DFT results

DFT (PBEsol) predicts that a 5-atom rhodium nucleus on the clean α-Al₂O₃(0001) surface (lowest form found, unreacted with the surface) (remark: the same calculation in r2SCAN+rVV10 missed its lab check; the flat form isn't level) has an average adatom–adatom binding energy per atom of the cluster, isolated-adatom reference (positive = attractive) of 1.87 eV, an adatom detachment energy (one atom, final state an isolated adatom) of 2.41 eV, a formation energy per metal atom (reference: bulk metal) of 2.33 eV, a binding energy per atom relative to free atoms (positive = bound) of 4.34 eV and a splitting energy into 3-atom + 2-atom adsorbed clusters of 4.02 eV. r2SCAN+rVV10 predicts that a 6-atom Mo cluster on bare TiN(111), ending in Ti (lowest form found, unreacted with the surface) (remark: this method missed its lab check; a larger cell may hold a lower, longer shape; the program warned about an electronic state; the slab's magnetism may be an artefact) has an average adatom–adatom binding energy per atom of the cluster, isolated-adatom reference (positive = attractive) of 1.01 eV and an adatom detachment energy (one atom, final state an isolated adatom) of 1.23 eV. DFT (PBEsol) predicts that Pt_5 cluster on an h-BN monolayer (lowest form found, unreacted with the surface) (remark: the same calculation in r2SCAN+rVV10 missed its lab check) has an average adatom–adatom binding energy per atom of the cluster, isolated-adatom reference (positive = attractive) of 1.80 eV, an adatom detachment energy (one atom, final state an isolated adatom) of 2.21 eV, a formation energy per metal atom (reference: bulk metal) of 2.52 eV and a splitting energy into 3-atom + 2-atom adsorbed clusters of 3.53 eV. HSE06+D3(BJ)//r2SCAN+rVV10 gives a 4-atom gold cluster supported on bare β-Si₃N₄(0001) (lowest form found, unreacted with the surface) (remark: the same calculation in r2SCAN+rVV10 missed its lab check; the surface is metastable, as it has a lower form) an average adatom–adatom binding energy per atom of the cluster, isolated-adatom reference (positive = attractive) of 0.59 eV, a binding energy per atom relative to free atoms (positive = bound) of 3.09 eV and a splitting energy into 2-atom + 2-atom adsorbed clusters of 0.19 eV. r2SCAN+rVV10 gives a 5-atom Au cluster on Ru(0001) (lowest form found, unreacted with the surface) (remark: this method missed its lab check; a larger cell may hold a lower, longer shape; the program warned about an electronic state) an average adatom–adatom binding energy per atom of the cluster, isolated-adatom reference (positive = attractive) of 0.15 eV and an adatom detachment energy (one atom, final state an isolated adatom) of 0.28 eV. rev-vdW-DF2 predicts that a 4-atom copper nucleus on the clean α-MoO₃(010) surface (lowest form found, unreacted with the surface) (remark: the same calculation in r2SCAN+rVV10 missed its lab check; may include a change of the surface itself) has an average adatom–adatom binding energy per atom of the cluster, isolated-adatom reference (positive = attractive) of 0.07 eV, an adatom detachment energy (one atom, final state an isolated adatom) of 0.60 eV, a formation energy per metal atom (reference: bulk metal) of 0.81 eV, a binding energy per atom relative to free atoms (positive = bound) of 2.78 eV and a splitting energy into 2-atom + 2-atom adsorbed clusters of 0.00 eV. DFT (PBEsol) predicts that Rh_5/α-cristobalite SiO₂(101) with 4.9 single Si–OH groups per nm² (lowest form found, unreacted with the surface) (remark: the same calculation in r2SCAN+rVV10 missed its lab check; may include a change of the surface itself; rests on an intact structure that is metastable against reacting with the surface; a cluster changed between flat and heaped in this method) has an average adatom–adatom binding energy per atom of the cluster, isolated-adatom reference (positive = attractive) of 1.91 eV, an adatom detachment energy (one atom, final state an isolated adatom) of 2.71 eV, a formation energy per metal atom (reference: bulk metal) of 2.93 eV and a binding energy per atom relative to free atoms (positive = bound) of 3.75 eV. DFT (PBEsol) gives Ir_2 supported on CH₃-passivated Si(111), every top-layer Si atom capped by a single CH₃ (lowest form found, unreacted with the surface) (remark: the same calculation in r2SCAN+rVV10 missed its lab check; may include a change of the surface itself; an atom lies within the surface; includes the cost of raising sunken adatoms to the surface; rests on an intact structure that is metastable against reacting with the surface) an average adatom–adatom binding energy per atom of the cluster, isolated-adatom reference (positive = attractive) of -1.76 eV and an adatom detachment energy (one atom, final state an isolated adatom) of -3.53 eV. DFT (PBEsol) predicts that a cluster of 5 Pt atoms on the clean Ta termination of θ-TaN(0001) (lowest form found, unreacted with the surface) (remark: the same calculation in r2SCAN+rVV10 missed its lab check) has an average adatom–adatom binding energy per atom of the cluster, isolated-adatom reference (positive = attractive) of -0.01 eV, an adatom detachment energy (one atom, final state an isolated adatom) of 0.00 eV, a formation energy per metal atom (reference: bulk metal) of -1.31 eV and a splitting energy into 3-atom + 2-atom adsorbed clusters of 0.14 eV. RPBE predicts that Mo_5 cluster adsorbed on Al(111) (lowest form found, unreacted with the surface) (remark: the same calculation in r2SCAN+rVV10 missed its lab check; rests on an intact structure that is metastable against reacting with the surface; a cluster reacted with the surface in this method) has an average adatom–adatom binding energy per atom of the cluster, isolated-adatom reference (positive = attractive) of 1.39 eV, an adatom detachment energy (one atom, final state an isolated adatom) of 1.69 eV, a formation energy per metal atom (reference: bulk metal) of 1.61 eV, a binding energy per atom relative to free atoms (positive = bound) of 4.04 eV and a splitting energy into 3-atom + 2-atom adsorbed clusters of 1.46 eV. DFT (PBEsol) predicts that a 3-atom Cu cluster on graphene (lowest form found, unreacted with the surface) (remark: the same calculation in r2SCAN+rVV10 missed its lab check) has an average adatom–adatom binding energy per atom of the cluster, isolated-adatom reference (positive = attractive) of 1.33 eV, an adatom detachment energy (one atom, final state an isolated adatom) of 1.73 eV, a formation energy per metal atom (reference: bulk metal) of 2.20 eV and a binding energy per atom relative to free atoms (positive = bound) of 1.88 eV. r2SCAN+rVV10 predicts that Al_4 cluster adsorbed on Co(0001) (lowest form found, unreacted with the surface) (remark: this method missed its lab check; a larger cell may hold a lower, longer shape) has an average adatom–adatom binding energy per atom of the cluster, isolated-adatom reference (positive = attractive) of 0.17 eV, an adatom detachment energy (one atom, final state an isolated adatom) of 0.14 eV, a formation energy per metal atom (reference: bulk metal) of -0.35 eV, a binding energy per atom relative to free atoms (positive = bound) of 4.09 eV and a splitting energy into 2-atom + 2-atom adsorbed clusters of 0.63 eV. DFT (PBEsol) gives Al_4 cluster adsorbed on Ti(0001) (lowest form found, unreacted with the surface) (remark: the same calculation in r2SCAN+rVV10 missed its lab check; a larger cell may hold a lower, longer shape; the program warned about an electronic state; the slab's magnetism may be an artefact) an average adatom–adatom binding energy per atom of the cluster, isolated-adatom reference (positive = attractive) of 0.24 eV, an adatom detachment energy (one atom, final state an isolated adatom) of 0.35 eV, a formation energy per metal atom (reference: bulk metal) of -0.36 eV, a binding energy per atom relative to free atoms (positive = bound) of 4.17 eV and a splitting energy into 2-atom + 2-atom adsorbed clusters of 0.44 eV. r2SCAN+rVV10 predicts that Ir_4 cluster on monolayer WSe₂ (lowest form found, unreacted with the surface) (remark: this method missed its lab check) has an average adatom–adatom binding energy per atom of the cluster, isolated-adatom reference (positive = attractive) of 1.55 eV, an adatom detachment energy (one atom, final state an isolated adatom) of 2.47 eV, a formation energy per metal atom (reference: bulk metal) of 3.49 eV and a binding energy per atom relative to free atoms (positive = bound) of 4.08 eV. DFT (PBEsol) gives Ta_2 adsorbed on 4H-SiC(0001) precovered with 1 ML of H (one atop each topmost Si) (lowest form found, including any reaction with the surface) (remark: the same calculation in r2SCAN+rVV10 missed its lab check; it reacts with the surface, and a lower structure may well be missing) an average adatom–adatom binding energy per atom of the cluster, isolated-adatom reference (positive = attractive) of 1.27 eV, a formation energy per metal atom (reference: bulk metal) of 3.10 eV and a binding energy per atom relative to free atoms (positive = bound) of 5.84 eV. DFT (PBEsol) gives Ni3 cluster on defective freestanding 1L-MoS₂, with 1 of every 16 top-face S atoms missing (lowest form found, unreacted with the surface) (remark: the same calculation in r2SCAN+rVV10 missed its lab check; each separated part has a vacancy of its own) an average adatom–adatom binding energy per atom of the cluster, isolated-adatom reference (positive = attractive) of -0.21 eV and an adatom detachment energy (one atom, final state an isolated adatom) of 0.14 eV. r2SCAN+rVV10 gives a 5-atom Cu cluster on bare GaN(10-10) (lowest form found, unreacted with the surface) (remark: this method missed its lab check) an average adatom–adatom binding energy per atom of the cluster, isolated-adatom reference (positive = attractive) of 0.68 eV, an adatom detachment energy (one atom, final state an isolated adatom) of 1.01 eV, a formation energy per metal atom (reference: bulk metal) of 0.92 eV, a binding energy per atom relative to free atoms (positive = bound) of 3.22 eV and a splitting energy into 3-atom + 2-atom adsorbed clusters of 1.03 eV. RPBE gives Cu_3 on clean RuO₂(110) (lowest form found, unreacted with the surface) (remark: the same calculation in r2SCAN+rVV10 missed its lab check; the slab's magnetism may be an artefact) an average adatom–adatom binding energy per atom of the cluster, isolated-adatom reference (positive = attractive) of 0.62 eV, an adatom detachment energy (one atom, final state an isolated adatom) of 0.57 eV, a formation energy per metal atom (reference: bulk metal) of 0.71 eV and a binding energy per atom relative to free atoms (positive = bound) of 2.33 eV. DFT (PBEsol) predicts that a cluster of 6 Co atoms on the bare monoclinic HfO₂(-111) surface (lowest form found, unreacted with the surface) (remark: the same calculation in r2SCAN+rVV10 missed its lab check; rests on an intact structure that is metastable against reacting with the surface; a cluster changed between flat and heaped in this method; the flat form isn't level) has an average adatom–adatom binding energy per atom of the cluster, isolated-adatom reference (positive = attractive) of 1.86 eV and an adatom detachment energy (one atom, final state an isolated adatom) of 2.42 eV. rev-vdW-DF2 gives a 4-atom Cu cluster on monolayer MoTe2 (lowest form found, unreacted with the surface) (remark: the same calculation in r2SCAN+rVV10 missed its lab check) an average adatom–adatom binding energy per atom of the cluster, isolated-adatom reference (positive = attractive) of 0.71 eV, an adatom detachment energy (one atom, final state an isolated adatom) of 1.10 eV, a formation energy per metal atom (reference: bulk metal) of 1.53 eV, a binding energy per atom relative to free atoms (positive = bound) of 2.07 eV and a splitting energy into 2-atom + 2-atom adsorbed clusters of 1.24 eV. r2SCAN+rVV10 predicts that Cu ad-cluster of 5 atoms on Cu(100) (lowest form found, unreacted with the surface) (remark: this method missed its lab check; a larger cell may hold a lower, longer shape) has an average adatom–adatom binding energy per atom of the cluster, isolated-adatom reference (positive = attractive) of 0.35 eV, an adatom detachment energy (one atom, final state an isolated adatom) of 0.39 eV, a formation energy per metal atom (reference: bulk metal) of 0.38 eV, a binding energy per atom relative to free atoms (positive = bound) of 3.76 eV and a splitting energy into 3-atom + 2-atom adsorbed clusters of 0.56 eV. r2SCAN+rVV10 predicts that Au_5 cluster adsorbed on Mo(110) (lowest form found, unreacted with the surface) (remark: this method missed its lab check) has an average adatom–adatom binding energy per atom of the cluster, isolated-adatom reference (positive = attractive) of 0.09 eV, a formation energy per metal atom (reference: bulk metal) of -0.41 eV, a binding energy per atom relative to free atoms (positive = bound) of 4.23 eV and a splitting energy into 3-atom + 2-atom adsorbed clusters of 0.20 eV. RPBE gives a 2-atom Rh cluster on bare CoSi2(111), ending in a Si-Co-Si trilayer (lowest form found, including any reaction with the surface) (remark: the same calculation in r2SCAN+rVV10 missed its lab check; it reacts with the surface, and a lower structure may well be missing) an average adatom–adatom binding energy per atom of the cluster, isolated-adatom reference (positive = attractive) of -0.56 eV, a formation energy per metal atom (reference: bulk metal) of -0.30 eV and a binding energy per atom relative to free atoms (positive = bound) of 5.29 eV. DFT (PBEsol) gives a 2-atom Ni cluster on bare MgO(100) (lowest form found, unreacted with the surface) (remark: the same calculation in r2SCAN+rVV10 missed its lab check) an average adatom–adatom binding energy per atom of the cluster, isolated-adatom reference (positive = attractive) of 0.64 eV, an adatom detachment energy (one atom, final state an isolated adatom) of 1.28 eV, a formation energy per metal atom (reference: bulk metal) of 2.73 eV and a binding energy per atom relative to free atoms (positive = bound) of 2.73 eV.